DFT results

Crystal; Space group; Functional; Result
NaTl3Ag2Mg2Hg2S10; C222; r²SCAN; formation energy from the elements -0.59 eV per atom
Ga1 Ni3 Te2; No. 194; r²SCAN; formation energy from the elements -0.31 eV per atom
Cd1 O3 V1; No. 14; r2SCAN+U; incompressibility 205 GPa
In2 Sc1 Se6 Tl3; No. 12; HSE06; theoretical band gap 0.40 eV